Simulation summary

PET-OMat-S (machine-learned potential) gives a Bi-on-Ge substitution in GeMoSiTi (space group Pmm2) (1 out of 8) a substitution energy of 1.76 eV.

HSE06 predicts that B1 lead(II) sulfide has a calculated widest gap near the Fermi level of 0.759 eV and a calculated gap between filled and empty levels of 0.759 eV. When PbS (Fm-3m) is measured, the band gap is 0.41 eV (cubic, 298 K).

HSE06 gives an As-on-S substitution (next to 2 Al) in AcAlS3 (space group C2/m) (1 out of 18) (remark: doubtful) a calculated widest gap near the Fermi level of 1.263 eV.

LDA predicts that a neutral In vacancy (site 2 of 2) in Ge3In2N8Zn3 (space group Cmm2) (supercell size: 32 atoms, reference: pure elements) (remark: doubtful: it includes the strain energy of another functional's geometry) has a defect formation energy of 4.08 eV.

r2SCAN predicts that a P-on-C substitution (site 2 of 3) in C5Ti4W4 (space group R3m) (1 out of 10) has a substitution energy of 1.97 eV.

PBEsol gives NbNi7 (space group P-6m2) (remark: doubtful: the average over energy may be far from the value at the Fermi level itself, and can even change the other way) a density of states within about 0.4 eV of the Fermi level of 1.431 states/eV per atom.

LDA predicts that an Al-on-Zn substitution (site 1 of 2) in ordered Mg0.2Zn0.8 (space group C2/m) (1 out of 24) (remark: doubtful) has a density of states within about 0.4 eV of the Fermi level of 0.297 states/eV per atom.

r2SCAN predicts that manganese gallate (space group Fd-3m) (remark: not the ground state) has a volume of 10.8 Å³ per atom.

HSEsol predicts that Al5Co3Ru2 (space group P4/mmm) has a density of states within about 0.2 eV of the Fermi level of 0.249 states/eV per atom.

r2SCAN gives BaF5IPb2(1 0 0) surface (space group P4/nmm) (9.0 Å thick layer) an electron affinity of 3.23 eV.

PBEsol gives the (10-10) surface of Y3Au5 (space group P-62m) (6.3 Å film) a density of states within about 0.2 eV of the Fermi level of 0.692 states/eV per atom.

HSE06 predicts that As2Rh2Sr(1 0 1) surface (space group I4/mmm) (7.6 Å thick layer) has a density of states within about 0.2 eV of the Fermi level of 0.211 states/eV per atom.

r2SCAN gives the (11-20) surface of BaIr2PdGa4 (space group R-3m) (6.4 Å film) a mean distance to the nearest neighbour of 2.623 Å, a distance between the film's outermost nuclei of 4.782 Å and a shortest distance between two atoms of 2.472 Å.

r2SCAN predicts that a Cu-on-Pt substitution in IrLa3Pt (space group C2/m) (1 out of 6) has a substitution energy of 2.49 eV.

LDA+U predicts that As substituting for P in CoPSe (space group Pca21) (1 in 8) has a calculated widest gap near the Fermi level of 0.742 eV and a calculated gap between filled and empty levels of 0.742 eV.

LDA gives ruthenium dinitride (space group Pnnm) a density of states within about 0.4 eV of the Fermi level of 0.546 states/eV per atom.